Calculated properties

ordered PbGe0.5Si1.5C3 (#157) by MACE-MPA-0 (machine-learned potential) → formation energy 0.54 eV per atom
HfNi2Si2 (#139), neutral antisite Hf on the Ni sublattice, simulation box of 25 atoms by DFT (PBEsol) → mean outward shift of the defect site's first shell of neighbours 0.230 Å, largest shift of a host atom 0.237 Å
ordered Cd0.5Mg0.5S0.75Te0.25 (#6) by DFT (PBEsol) → transverse speed of sound in a polycrystal 1.971 km/s, elastic Debye temperature 223.4 K
ordered Sn0.5Ge0.5(001) surface (#51), 12.3 Å slab, dangling bonds saturated with H by DFT (PBEsol) (remark: doubtful) → density of states within about 0.2 eV of the Fermi level 0.047 states/eV per atom
SnPb3O4 (#107), two-dimensional structure, layer count 1 by r2SCAN+rVV10 → mean electron effective mass 0.47 electron masses
ordered Sn0.5Ge0.5Se0.5Te0.5 (#160) by HSE06@PBE → computed band gap 0.26 eV
Mg2Zn5O7 (R3m), neutral O vacancy (site 6 of 7), 42-atom cell by r2SCAN meta-GGA → computed widest gap near the Fermi level 1.174 eV, computed gap between filled and empty levels 1.174 eV
ZrTi3N4 (C2/m) by DFT (PBE) → volume 10.2 Å³ per atom